Formula, Symmetry, System, Theory, Remark, Result
tetragonal CrNi2Al3, No. 123, "+2% (001) biaxial strain, out-of-plane dimension fixed", PBEsol+DMFT, not the ground state, largest persistent d-electron local moment in the paramagnet 2.813 Bohr magnetons; largest unscreened (instantaneous) d-shell local moment 3.242 Bohr magnetons
rhombohedral Mg3Hg2SeTe4, No. 160, -1% (0001) biaxial strain, GGA-PBEsol, -, me* 0.06 m0